Computed values

At the r2SCAN meta-GGA level, Al7Li (P4/mmm, no. 123) shows an incompressibility of 79 GPa.
At the DFT (PBEsol) level, ReTi2W (Fm-3m, no. 225) shows an incompressibility of 223 GPa.
At the r2SCAN meta-GGA level, Pt16S17Sn15 (R3, no. 146) shows an incompressibility of 124 GPa.
According to r2SCAN meta-GGA, S3ScTi (R-3, no. 148) has an incompressibility of 65 GPa.
According to r2SCAN+rVV10, BrIn5S5 (Pmn2_1, no. 31) has an incompressibility of 42 GPa.
According to DFT (PBEsol), KNa2O4P (Pna2_1, no. 33) has an incompressibility of 41 GPa.
According to r2SCAN meta-GGA, Cd2Mg2S3Se (R3m, no. 160) has an incompressibility of 57 GPa.
At the r2SCAN meta-GGA level, β-indium(III) iodide shows an incompressibility of 5 GPa.
At the r2SCAN meta-GGA level, OPb3Sr (P4/nmm, no. 129) shows an incompressibility of 43 GPa.
According to DFT (PBEsol), InLa4S3 (Pm-3m, no. 221) has an incompressibility of 72 GPa.
At the r2SCAN+U level, KMoO2 (R-3m, no. 166) shows an incompressibility of 108 GPa.
According to r2SCAN meta-GGA, Co4Ge2MnTi (I4_1/amd, no. 141) has an incompressibility of 203 GPa.
At the r2SCAN+rVV10 level, In3SbTe3 (Cm, no. 8) shows an incompressibility of 27 GPa.
At the r2SCAN+rVV10 level, GeS4Tl2 (P2_1/c, no. 14) shows an incompressibility of 24 GPa.
At the r2SCAN+U level, Fe3H6NaO14S2 (C2, no. 5) shows an incompressibility of 60 GPa.
According to r2SCAN meta-GGA, GeRuS4Sn2 (P1, no. 1) has an incompressibility of 68 GPa.
At the r2SCAN meta-GGA level, CoZn3 (I4/mmm, no. 139) shows an incompressibility of 127 GPa.
At the r2SCAN meta-GGA level, AlB2CoO6 (P2/c, no. 13) shows an incompressibility of 233 GPa.
According to r2SCAN+rVV10, Ge4SSe3 (R3m, no. 160) has an incompressibility of 40 GPa.
At the r2SCAN+rVV10 level, MgGa(BO3)(CO3) (R3) shows an incompressibility of 148 GPa.
According to r2SCAN meta-GGA, NO7Sc8 (Pmmm, no. 47) has an incompressibility of 194 GPa.
According to r2SCAN meta-GGA, Sr4Ta3VO12 (I41/a) has an incompressibility of 170 GPa.
According to r2SCAN meta-GGA, Al4As2GeSe (P-42m, no. 111) has an incompressibility of 69 GPa.
At the r2SCAN meta-GGA level, Li3Mn4CoNi4Si4 (P-43m) shows an incompressibility of 145 GPa.